Computed values

Q: What does transition-state theory on rev-vdW-DF2//r²SCAN+rVV10 give for the etch step (*Si)2(*SiH)SiH + HBr(g) → (*Si)2(*SiH)SiBr + H2(g) (HBr replacing H) on (2×1)-reconstructed Si(100) carrying one H on every dimer atom (1.18 nm² supercell) (remark: r2SCAN+rVV10 missed its lab check on barriers)?
A: The log10(rate/s⁻¹) per free site, from the gas at 1 Torr and 25 °C is -12.2, the log10(rate/s⁻¹) per free site, from the gas at 1 Torr and 250 °C is -5.6, the log10(rate/s⁻¹) per free site, from the gas at 1 Torr and 600 °C is -2.0, the log10 k_ads→TS (s⁻¹) at 25 °C, adsorbed state as reactant is -5.3 and the log10 k_ads→TS (s⁻¹) at 250 °C, adsorbed state as reactant is 2.2.